Simulation summary

Within optB88-vdW//r2SCAN+rVV10, a full inhibitor layer of butanethiol (bound by BuSH → C4H9S* + ½ H2) on clean (0001) facet of Ru (A = 1.57 nm², θ = 5.7 molecules nm⁻²) (remark: r2SCAN+rVV10 missed its lab check on layers' densities and losses) is found to have an average ΔE of reaction per molecule of -2.25 eV and a reaction energy for reinstating the most weakly bound molecule in the layer of -2.07 eV.
Within B2GP-PLYP-D3(BJ)//ωB97X-D3(BJ), gaseous WFCl⁻ (quartet, anion of: chlorofluorotungsten) (remark: a ground state's spin is unsure) is found to have a sextet energy relative to the quartet (without ZPE) of 0.39 eV.
Within r2SCAN on r2SCAN+rVV10 geometries, the reaction Si-OH + H2O → Si-OH + H2O of one molecule with one Si-OH bond in amorphous SiO2 with one OH group to six Si (modelled as Si36O75H6) (at one 1.62 Å bond picked for a low product, with the attacked Si bonded to 4 O, and the leaving O to 1 H and 1 Si at an angle of 116° to the bond) (remark: the same calculation in r2SCAN+rVV10 missed its lab check on reaction energies; the glass is a bond-switching model; an exchange, so it measures only a rearrangement of the glass) is found to have an E(reacted glass) + E(gas-phase by-product) − E(pristine glass) − E(gas-phase reactant) of -0.06 eV.
Within rev-vdW-DF2//r2SCAN+rVV10, HfCl4 adsorbed on a full inhibitor layer of trimethoxy(phenyl)silane (bound by SiPh(OMe)3 + H* → SiC8H11O2* + CH4O; 2.5 per nm²), less one molecule per cell, on amorphous HfO2 with 6.7 OH per nm² (1.19 nm² cell) (remark: not checked against measurements; includes a rearrangement of the surface; one patch of a glass that a learned potential made; the reference layer relaxed to a lower form) is found to have an adsorption energy of the intact molecule, negative when bound of -2.10 eV.
the gas-phase reaction SiH₃N(CH₃)₂ + HCl → SiH₃Cl + HN(CH₃)₂ was studied in r2SCAN-D4//ωB97X-D3(BJ), where its enthalpy change of the reaction at 298 K equals -42.3 kJ/mol.
the formation of [Zn(OH)₃(H₂O)]⁻ from aqueous [Zn(OH)₂(H₂O)₃] with release of H₂O and H⁺ was studied in ωB97M-V/SMD//B3LYP-D4 with no outer waters and a literature proton hydration energy (remark: this method missed its lab check; the method's mean absolute error on like measurements is 4.1 log units), where its pK_a at 25 °C equals 8.7 and its ΔrG⦵(25 °C) equals 49.8 kJ/mol.
near-interface oxygen vacancy in a-HfO₂/a-SiO₂ (1.5 Å into the amorphous SiO2 from interface 1, total charge +1, reaction: H in the O vacancy → the vacancy + H on a nearby anion) was studied in r2SCAN (remark: one path at one site in one model; more than one step, with one saddle converged; not checked against measurements), where its forward activation energy equals 2.55 eV and its back-reaction barrier, Eb,rev equals 0.45 eV.
Within CCSD(T)//ωB97X-D3(BJ), the gas-phase dissociative ionization e⁻ + BH2(OSiMe3) → BH(OSiMe3)⁺ + H + 2 e⁻ (remark: not checked against measurements) is found to have a thermochemical threshold at 0 K of 9.97 eV.
Within CCSD(T)//ωB97X-D3(BJ), gaseous CO2 (name: carbon dioxide) (remark: not checked against measurements; the ion is at best metastable) is found to have an EA (adiabatic) of -0.55 eV and an anion VDE of 0.96 eV.
Within ωB97X-D3(BJ), gaseous LaOBr⁺ (doublet, cation of: bromooxolanthanum) is found to have a zero-point vibrational energy of 0.057 eV.
Within r2SCAN, cubic iridium in Fm-3m (tensile axis ∥ [110], all other σij = 0) is found to have a spacing of the Ir-Ir neighbours stretched most by the load at 0% strain in tension of 2.718 Å, a spacing of the Ir-Ir neighbours stretched most by the load at 1% strain in tension of 2.745 Å, a spacing of the Ir-Ir neighbours stretched most by the load at 2.5% strain in tension of 2.786 Å, a spacing of the Ir-Ir neighbours stretched most by the load at 5% strain in tension of 2.854 Å and a spacing of the Ir-Ir neighbours stretched most by the load at 7.5% strain in tension of 2.922 Å.
Within r2SCAN+rVV10, MoO₂Cl₂ on the bare NiAl(110) surface (intact molecule, surface coverage 1.08 nm^-2) is found to have a shortest Cl(adsorbate)-Al(surface) bond length of 2.34 Å, a shortest Mo(adsorbate)-Ni(surface) bond length of 2.23 Å, a shortest O(adsorbate)-Al(surface) bond length of 1.85 Å, a largest-magnitude change in Mo-Cl bond length on adsorption (signed) of 0.319 Å and a largest-magnitude change in Mo-O bond length on adsorption (signed) of 0.138 Å.